## cubic Ge3N4 (germanium nitride) (I-43d), (310) slab, outermost layer Ge, subsurface 2 Ge, from the bulk band edges
r2SCAN results
CBM depth below vacuum: 3.37 eV

## orthorhombic Li2CuO2 (lithium cuprate) (Immm), (101) slab, outermost layer Li, subsurface O, from the bulk band edges
r2SCAN results
CBM depth below vacuum: 3.35 eV